## CsCl-type RuAl bicrystal with W-for-Al substitution at its Σ5 (210)[001] symmetric tilt boundary, segregant areal density 0.84 nm^-2
DFT-r2SCAN results
remark: not checked against measurements; the solute's site lies off the boundary plane
segregation energy relative to the equivalent site in bulk RuAl (negative if bound), most stable site: 0.17 eV